## a-InGaZnO₄ at a low density of 4.75 g/cm³, O atom (bonded to 2 Ga and 1 Zn; 3.42 Å from the defect) at interstitial H (charge -1; as H on metal; nearest metals Ga at 1.6 Å, Zn at 2.1 Å, Ga at 3.2 Å, Zn at 3.4 Å and In at 3.7 Å)
DFT-r2SCAN results
remark: such values missed their lab check; a learned potential made the glass; usually not the lowest form at this charge
C_Q(¹⁷O): 4.61 MHz
asymmetry parameter η of the electric field gradient tensor: 0.67

## [Co(NH₃)(H₂O)₅]³⁺(aq), S = 0 state in an octahedral environment
ωB97M-V/SMD//B3LYP-D4 with no outer waters results
energy of the highest occupied molecular orbital: -13.021 eV
E_LUMO (possibly a diffuse state): -1.366 eV
gas-to-solution transfer energy (continuum solvent model): -2020.3 kJ/mol
total dipole moment (COM origin): 5.36 D

## a-InZnO (In:Zn = 1:5), Zn atom (bonded to 4 O at 1.90 to 2.11 Å), pristine, quenched model 1
DFT-r2SCAN results
remark: such values missed their lab check; a learned potential made the glass
C_Q(⁶⁷Zn): -25.0 MHz
asymmetry parameter η of the electric field gradient tensor: 0.58

## Hf–O bond cleavage in Hf(OH)₂F-OHf(OH)₃ (a cluster model of HfO₂) by H₃PO₄ in aqueous solution, +3 explicit H₂O, c(etchant) = 1 mol/L, metal first coordinates the entering group, alternative to the most favorable path found
LC-ωPBE-D3(BJ)/SMD//B3LYP-D4 results
remark: this method missed its lab check; the vibrations don't confirm a saddle; the metal has fewer neighbors than in many solids, so may react far more easily than its film; the metal may hold too few waters; ωB97M-V's barriers on metals are below measured ones; forms with a further bridge, which can be much lower, were left out
Gibbs energy of activation at 25 °C taken as the largest increase from the reactants or any preceding minimum: 71.1 kJ/mol

## the gas-phase reaction Ga(triaz) → Ga + triaz, triaz: 1,3-diisopropyltriazenido
ωB97M(2)//PBE0-D3(BJ) results
remark: not checked against measurements
bond strength as the dissociation enthalpy at T = 298 K: 341.0 kJ/mol

## Mo₂C (Pbcn), diffusion of interstitial aluminum, lattice constants a < c < b
HSE06 on r2SCAN geometries results
remark: not checked against measurements; a hybrid on so coarse a k-mesh is unreliable in a metal
energy barrier for migration parallel to [001]: 1.02 eV

## a free-standing (-101) film of 8 cation layers cut from monoclinic (P21/c) ZrO2, with 3 HCl taken up on each face per 35 Å² cell
r2SCAN+rVV10 results
remark: not checked against measurements; sensitive to the arrangement of H; the k-mesh can miss a band edge
ionization energy averaged over both surfaces: 7.94 eV
mean electron affinity of the two faces: 4.30 eV
calculated electronic band gap (counting any surface states): 3.63 eV

## free-standing (110) slab of tetragonal (P42/nmc) HfO₂ with 6 cation layers, 3 adsorbed H₂O per face per 26 Å² surface unit cell, indices based on a 3.6 × 3.6 × 5.2 Å unit cell
HSE06 on r2SCAN+rVV10 geometries results
remark: this method missed its lab check; some molecules are loosely bound and turn easily; sensitive to the arrangement of H; the k-mesh can miss a band edge
IP (bulk VBM, average of both sides): 6.79 eV

## otherwise clean Si(001)-2×1, reaction PH2* → PH* + H* (decomposition of an adsorbed fragment; the group's H moves to a surface Si atom that is two bonds from its site, and its P atom bonds to a surface Si atom that is two bonds from its site) at the two atoms of one dimer (Si-PH2 and Ge-H), 2.36 nm² cell
r2SCAN+rVV10 results
remark: a bare dimer is flat rather than buckled in some state
r(H-Si), bond formed, in the product geometry: 1.49 Å
r(P-Si), bond formed, in the product geometry: 2.40 Å

## SiO₂(101) (α-cristobalite, 4.9 F/nm²), etch step (*O)2SiF2 + ClF3(g) → (*O)SiF3 + *OClF2 (ClF3 breaking the Si-O back bond; once the site has reacted with 1 HF), in-plane cell area of 1.63 nm²
r2SCAN+rVV10 results
zero-point energy correction to the barrier relative to the adsorbed reactant: 0.00 eV
zero-point correction to the barrier measured from the separated reactants: 0.02 eV
ZPE correction to the reactant adsorption energy: 0.02 eV

## β-Si₃N₄, carbon–phosphorus defect pair (C_N–P_Si), +1 charge state, spin-1/2, at the N site with 3 Si neighbors at an average distance of 1.73 Å, near-Cs symmetry
PBEsol on HSE06 geometries results
integrated spin density summed over all C sites: 0.61 electrons
integrated spin density summed over all N sites: 0.32 electrons
integrated spin density summed over all P sites: 0.03 electrons
integrated spin density summed over all Si sites: 0.04 electrons

## gas-phase reaction CoI → Co + I
PBE0-D3(BJ) results
remark: spin-orbit coupling is treated only roughly
bond strength as the dissociation enthalpy at T = 298 K: 248.7 kJ/mol
ΔS(298 K, 1 bar) for the reaction: 98 J/(mol K)